Calculated properties

SrNi3Zn9 (C2/m); DFT (r2SCAN); average QTAIM atomic volume of Sr 16.8 Å3; average QTAIM atomic volume of Ni 13.9 Å3; average QTAIM atomic volume of Zn 14.6 Å3